{"formula": "amorphous InGaZnO4 (cooled at 3 K/ps)", "case": "O atom (bonded to 1 In, 1 Ga and 2 Zn; 3.32 Å from the defect) at an O vacancy holding one H (charge +1; as H on metal; the missing O was bonded to 1 In and 2 Ga; nearest metals Ga at 1.5 Å, Ga at 2.0 Å, In at 2.5 Å, In at 3.2 Å and Ga at 3.6 Å)", "xc": "LAK on r2SCAN geometries", "remark": "such values missed their lab check; a learned potential made the glass; includes a lasting rearrangement of the glass", "quadrupole coupling C_Q of ¹⁷O [MHz]": -3.31}
{"formula": "amorphous indium gallium zinc oxide with an atomic ratio of In:Ga:Zn = 2:1:1", "case": "O atom (bonded to 2 In and 1 Ga; 3.74 Å from the defect) at interstitial H (charge -1; as a hydroxyl; nearest metals Ga at 2.3 Å, Zn at 2.5 Å, In at 2.7 Å, In at 2.8 Å and Zn at 2.8 Å)", "xc": "HSE06 on r2SCAN geometries", "remark": "such values missed their lab check; a learned potential made the glass; it may ionize in a larger cell; metals trap two of the electrons, and in HSE06 such forms are almost never as stable as charge +1; includes a lasting rearrangement of the glass", "quadrupole coupling C_Q of ¹⁷O [MHz]": 4.42}
{"formula": "amorphous In-Ga oxide (In:Ga = 1:5)", "case": "O atom (of a hydroxyl; neighbours Ga at 1.83 Å (which has 4 O), Ga at 2.07 Å (5 O); H at 0.983 Å; 0.98 Å from the defect) at interstitial H (charge +1; as a hydroxyl; nearest metals Ga at 2.3 Å, Ga at 2.6 Å, Ga at 2.6 Å, Ga at 2.7 Å and Ga at 2.9 Å)", "xc": "LAK on r2SCAN geometries", "remark": "such values missed their lab check; a learned potential made the glass", "quadrupole coupling C_Q of ¹⁷O [MHz]": 7.04, "field-gradient asymmetry η": 0.71}
{"formula": "indium gallium oxide (amorphous, 1 In per 1 Ga)", "case": "O atom (bonded to 1 In and 2 Ga; to 1 In and 3 Ga without the defect; 2.20 Å from the defect) at an O vacancy holding two H (charge +2; as one H on metal and a hydroxyl; the missing O was bonded to 1 In and 2 Ga; nearest metals In at 2.0 Å, Ga at 2.2 Å, Ga at 2.2 Å, Ga at 3.2 Å and In at 3.3 Å)", "xc": "HSE06 on r2SCAN geometries", "remark": "such values missed their lab check; a learned potential made the glass; the structure isn't a minimum in HSE06", "quadrupole coupling C_Q of ¹⁷O [MHz]": 4.34}